Simulation summary

According to r2SCAN+rVV10, the etch step (*O)2Si(OH)2 + HF(g) + HF(g) → (*O)SiF(OH)2 + *OH + HF(g) (HF breaking the Si-O back bond, with a second HF as the proton's relay) on amorphous SiO2 with 4.1 OH per nm² (at a site where one Si atom starts bonded to O at 1.60, O at 1.63, O at 1.64, O at 1.64 Å, 1.45 nm² cell) (remark: not checked against measurements; a better way to the gas may need less; one patch of a glass that a learned potential made; one site of one small amorphous model; the surface is metastable, as it has a lower form) has an E_des of the gaseous product of 0.33 eV.
At the rev-vdW-DF2//r2SCAN+rVV10 level, the etch step (*N)SiF3 + Cl(g) → *N• + SiClF3(g) (Cl• breaking the last Si-N back bond, from the Si side; once the site has reacted with 2 HF) on amorphous Si3N4 with 4.3 F and 4.3 NH per nm² (starting geometry around one Si atom: Si-F bonds of 1.57, 1.58 and 1.58 Å, Si-N bond of 1.67 Å, in a cell of 1.16 nm²) (remark: not checked against measurements; its edge-sharing tetrahedra may be unusually reactive; one patch of a glass that a learned potential made; one site of one small amorphous model; the product is barely a minimum; the surface is metastable, as it has a lower form) shows an E_des of the gaseous product of 0.38 eV.